Calculated properties

tetradymite Bi₂Te₂S; r2SCAN, of the electrons alone, at long wavelengths; birefringence: 0.953; refractive index: 4.219
monoclinic scandium carbodiimide (space group C2/m); r2SCAN+rVV10 (remark: without LO-TO splitting); highest zone-center phonon: 2087 cm⁻¹
rhombohedral ordered Cd₀.₅Zn₀.₅Te (space group R3m); r2SCAN+rVV10 (remark: without LO-TO splitting); highest zone-center phonon: 177 cm⁻¹
trigonal As1 Bi1 Ca1 Sr1 Zn1 (space group P3m1); hybrid DFT (HSE06); volume: 28 Å³ per atom
Si2P4O3F2 (space group P21); r2SCAN+rVV10 with independent particles and HSE06's gap, at long wavelengths; long-wave birefringence by independent particles: 0.482; long-wave refractive index by independent particles: 2.38
rhombohedral K1 P3 Zn4 (space group R3̄m); hybrid DFT (HSE06); calculated least direct gap: 1.44 eV
rhombohedral H6 Si1 Sr1 (space group R3̄); r2SCAN+rVV10; formation energy: -0.3 eV per atom
hexagonal Al1 N2 Nb1 (space group P6₃/mmc); DFT (r2SCAN); formation energy: -1.4 eV per atom
SrCaPb2Te4 (space group P4/mmm); DFT (r2SCAN); calculated least direct gap: 1.39 eV
cubic K1 Pt2 (space group Fd3̄m); DFT (r2SCAN); share of sunlight that a flat surface absorbs: 37 %; plasmonic quality −ε1/ε2 at 633 nm: 0.23; reflectance at 633 nm: 65 %; transmittance of daylight through a film 10 nm thick: 19 %; contrast of the reflectance between polarisations at 633 nm: 0 points; ratio of the second-greatest to the greatest of the three principal plasma energies: 1
cubic lead magnesium tungstate; hybrid DFT (HSE06); formation energy: -1.9 eV per atom
cubic ordered Mg₀.₇₅Zn₀.₂₅O (space group Pm3̄m); hybrid DFT (HSE06); magnetic moment: 0.0 μB per atom
SmNbO4 (space group P21/c); r2SCAN, at 300 K with vibrations; volume at 300 K with vibrations by r2SCAN: 13.08 Å³ per atom
hexagonal Ca4 N2 Na1 Tl1 (space group P6̄m2); r2SCAN+rVV10; density: 3.48 g/cm³; energy above competing phases: 32 meV/atom; cohesive energy: 3.49 eV/atom; states at Fermi level: 0.36 per eV per atom
ThPtGe (space group P63/mmc); DFT (r2SCAN); volume: 22 Å³ per atom
ZrNb3C4 (space group P-3m1); PBEsol with the coupling to phonons; Sommerfeld coefficient γ: 17.36 mJ/(mol K²)
rhombohedral Ca3 H4 N2 (space group R3̄m), temperature: 300, carriers: electrons, doping: 19; DFT (r2SCAN); electrons' deformation potential: 1.6 eV; electronic permittivity, as AMSET was given it: 4.2
trigonal Ca2 Mg6 N6 Sr1 (space group P3̄m1); hybrid DFT (HSE06); calculated band gap: 3.1 eV
tetragonal Ba1 P2 Re2 (space group I4/mmm), wavelength: 532, thickness: 10; PBEsol, from the optical spectrum; plasma energy of the free electrons: 4.45 eV
hexagonal Ca1 Na1 Sb1 (space group P6̄2m); r2SCAN+rVV10; density: 3.59 g/cm³; energy above competing phases: -30 meV/atom; cohesive energy: 3.00 eV/atom
hexagonal Br1 Cu2 Sr2 (space group P6̄m2); DFT (PBEsol); resistivity at 300 K of a square wire 8 nm wide: 21.1 μΩ cm
rhombohedral Cu6 Hg3 S12 Sb4 (space group R3); hybrid DFT (HSE06); calculated least direct gap: 1.11 eV
RbNbS3 (space group P63mc); hybrid DFT (HSE06); calculated least direct gap: 0.88 eV
pyrochlore scandium disilicate; DFT (r2SCAN); electronic permittivity: 4.11; lowest optical vibration at Γ: -27 cm⁻¹; highest vibration at Γ, with the longitudinal shift: 881 cm⁻¹